Calculated properties

crystal & space group & system & theory & remark & ionisation energy [eV] & experiment \\
\hline
2H-silicon carbide(10$\bar{1}$0) surface & - & outermost layer SiC, subsurface SiC, from the bulk band edges & DFT (r2SCAN) & - & 5.81 & SiC (cubic, F-43m): ionisation energy 7 eV (photoemission threshold) \\
TiCsF$_4$(001) surface & P4/nmm & outermost layer half a plane of Cs, subsurface Cs, from the bulk band edges & hybrid DFT (HSE06) & - & 3.43 & - \\
CuLaSrSe$_3$(010) surface & Cmcm & outermost layer half a plane of Sr, subsurface 2 Se, from the bulk band edges & hybrid DFT (HSE06) & - & 3.87 & - \\
CdMg$_2$TeSe$_2$(310) surface & Cmc2$_1$ & outermost layer MgCdTeSe, subsurface MgSe, from the bulk band edges & hybrid DFT (HSE06) & - & 6.52 & - \\
MgBaTe$_2$O$_7$(010) surface & Ama2 & outermost layer Ba, subsurface 2 O, from the bulk band edges & DFT (r2SCAN) & - & 5.22 & - \\
β-MgMoO4 & C2/m & (010) surface, ending in 2 O (out of 6 O) over Mg, half a plane of Mo, 4 O (out of 6 O) and Mg2Mo2O4, from the bulk band edges & hybrid DFT (HSE06) & - & 8.11 & - \\
lutetium niobate(010) surface & P2/c & outermost layer 2 O, subsurface Lu, from the bulk band edges & DFT (r2SCAN) & - & 7.82 & - \\
spinel Sc$_2$MnSe$_4$(100) surface & - & outermost layer half a plane of Mn, subsurface Sc$_2$Se$_4$, from the bulk band edges & hybrid DFT (HSE06) & - & 6.05 & - \\
calcium pyroborate(100) surface & P2$_1$2$_1$2$_1$ & outermost layer CaO$_2$ (out of Ca$_2$BO$_4$), subsurface B, half a plane of O, BO (out of Ca$_2$BO$_4$), Ca$_2$O$_3$ (out of Ca$_2$BO$_4$), B, half a plane of O, CaBO$_2$ (out of Ca$_2$BO$_4$) and Ca$_2$BO$_4$, from the bulk band edges & hybrid DFT (HSE06) & - & 6.64 & - \\
SrMnO3 & Pm-3m & (110) surface, ending in half a plane of O over SrMnO, from the bulk band edges & r2SCAN+U & - & 6.52 & - \\
molybdenyl nitrate(001) surface & P2$_1$/c & outermost layer O, subsurface N, from the bulk band edges & hybrid DFT (HSE06) & - & 9.45 & - \\
cesium cobaltinitrite(110) surface & Fm$\bar{3}$ & outermost layer O (out of N$_2$O), subsurface 2 O, 2 N (out of N$_2$O) and O, from the bulk band edges & r2SCAN+U & - & 6.96 & - \\
PrLiO$_2$(001) surface & P2$_1$/c & outermost layer O, subsurface LiPrO, from the bulk band edges & DFT (r2SCAN) & 4f levels left out & 5.37 & - \\
CsH$_3$P$_2$O$_6$(010) surface & P$\bar{1}$ & outermost layer half a plane of H$_2$O$_2$, subsurface Cs (out of CsH) and O, from the bulk band edges & hybrid DFT (HSE06) & - & 6.40 & - \\
Ru$_2$Ge$_3$(001) surface & P$\bar{4}$c2 & outermost layer 2 Ge, subsurface Ru, from the bulk band edges & hybrid DFT (HSE06) & - & 4.24 & - \\
P$_2$S$_7$(110) surface & P2$_1$/c & outermost layer S (out of PS), subsurface S, S, P (out of PS) and S, from the bulk band edges & hybrid DFT (HSE06) & - & 6.91 & - \\
Cs3(B12H12)Cl & R-3m & (10-11) surface, ending in half a plane of Cs2Cl over H, from the bulk band edges & DFT (r2SCAN) & - & 5.67 & - \\
AlK$_3$Cs$_6$Sb$_4$(0001) surface & P6$_3$/mmc & outermost layer half a plane of Cs, subsurface K$_3$AlSb$_3$, from the bulk band edges & hybrid DFT (HSE06) & - & 2.30 & - \\
ZnY$_2$O$_4$(311) surface & C2/m & outermost layer ZnO (out of ZnY2O4), subsurface Y2O3 (out of ZnY2O4) and ZnY2O4, from the bulk band edges & DFT (r2SCAN) & - & 5.93 & - \\
anduoite (ruthenium diarsenide) & - & (110) face, outermost layer As, subsurface As and 2 Ru, from the bulk band edges & DFT (r2SCAN) & - & 5.33 & - \\
Y$_7$LaO$_{12}$(011) surface & I2$_1$2$_1$2$_1$ & outermost layer YO$_3$, subsurface 2 Y, from the bulk band edges & DFT (r2SCAN) & - & 5.04 & - \\
ordered Ge$_{0.125}$Si$_{0.875}$(100) surface & P$\bar{4}$3m & outermost layer 2 Si, subsurface 2 Si and 2 Si, from the bulk band edges & hybrid DFT (HSE06) & - & 5.10 & - \\
rutile GeO2 & P42/mnm & (100) surface, ending in O over Ge, from the bulk band edges & hybrid DFT (HSE06) & - & 9.57 & - \\
AgSrSF(101) surface & P4/nmm & outermost layer Sr, subsurface AgF, from the bulk band edges & hybrid DFT (HSE06) & - & 3.87 & - \\
SnCdCu$_2$Se$_2$S$_2$(010) surface & Fmm2 & outermost layer S, subsurface 2 Cu, from the bulk band edges & hybrid DFT (HSE06) & - & 6.14 & - \\
MoYB$_4$(211) surface & Pbam & outermost layer MoYB4, subsurface MoYB4, from the bulk band edges & DFT (r2SCAN) & - & 4.17 & - \\
LaPS(001) surface & Pnma & outermost layer S, subsurface S and La, from the bulk band edges & DFT (r2SCAN) & - & 5.09 & - \\
BaZnCl4 & Pbcn & (001) surface, ending in Cl over Cl and BaZn, from the bulk band edges & r2SCAN+rVV10 & - & 8.07 & - \\
TiMnSr$_2$O$_6$(110) surface & Fm$\bar{3}$m & outermost layer half a plane of O, subsurface Sr$_2$MnTiO$_2$, from the bulk band edges & hybrid DFT (HSE06) & - & 7.22 & - \\
Ta$_3$LaO$_9$(100) surface & C2/m & outermost layer half a plane of O, subsurface 2 O and Ta, from the bulk band edges & hybrid DFT (HSE06) & - & 7.93 & - \\
VAgCaO$_4$(010) surface & Pnma & outermost layer O, subsurface CaAgVO$_2$, from the bulk band edges & DFT (r2SCAN) & - & 6.34 & - \\
molybdenum dinitride(10$\bar{1}$2) surface & P$\bar{6}$m2 & outermost layer MoN, subsurface N, from the bulk band edges & hybrid DFT (HSE06) & - & 4.15 & - \\